- CaPtAl (P4/nmm, tetragonal), (100) face, d_slab = 4.2 Å: MS0 (remark: doubtful) average DOS within approximately ±0.2 eV of the Fermi level 0.587 states/eV per atom
- Sn3Ge3Se5Te (Cm, monoclinic): HSE06 calculated largest gap near EF 0.494 eV, calculated electronic gap between occupied and empty levels 0.494 eV
- LaZnAsN (R3m, rhombohedral), (11-20) face, d_slab = 4.0 Å: PET-OMat-S (machine-learned potential) specific surface energy 0.66 J m-2
- W2VSnS8 (Imm2): HSE06+D3(BJ) (remark: doubtful: it includes the strain energy of another functional's geometry) formation energy per atom -0.75 eV atom⁻¹
- MgPt3 (Cmmm), neutral Mg-on-Pt antisite (next to 2 Mg and 10 Pt), 32-atom cell, Pt-rich: HSE06 (remark: doubtful: it includes the strain energy of another functional's geometry) E_f 1.06 eV
- Cd3HgZnS5 (R3m, rhombohedral): r²SCAN+D3(BJ)-ATM conduction-band effective mass 0.13 m_0
- RbKTlFeO4 (I-4, tetragonal): GW (G₀W₀@r²SCAN) (remark: not the ground state) calculated E_gap 1.50 eV
- MgZn3O4 (P21/m): r²SCAN+D3(BJ) average volume per atom 9.5 Å3/atom
- Bi2O2BrI (P4mm, tetragonal): r2SCAN directional harmonic mean hole mass ⟨1/mh*⟩⁻¹ 0.684 m_0
- CaIn2 (P63/mmc, hexagonal): PET-MAD-S 1.6 (machine-learned potential) average volume per atom 27.1 Å3/atom
- post-perovskite MgGeO3 (Cmcm), (110) surface, 8.1 Å film: r2SCAN specific surface energy 1.70 J m-2
- TiNbGaC (P63mc, hexagonal): SevenNet-0 (machine-learned potential) formation energy per atom -0.73 eV atom⁻¹
- Heusler Ni2CuSb, neutral V(Ni) defect, 32-site supercell: LDA average DOS within approximately ±0.4 eV of the Fermi level 0.533 states/eV per atom
- Sc2TaNbO8 (I-4, tetragonal): PBEsol conduction-band effective mass 2.56 m_0
- SrBi2O4 (C2/m, monoclinic), Na(Sr) defect, 1 out of 4: DSH (remark: doubtful) calculated largest gap near EF 2.461 eV
- Mo2VSe5Te (Cm, monoclinic), ultrathin sheet, N = 2 layers: r2SCAN average DOS within approximately ±0.2 eV of the Fermi level 0.120 states/eV per atom, spin polarisation of the electronic states near the Fermi level -24.62 %, largest local magnetic moment (spin contribution) 0.911 μB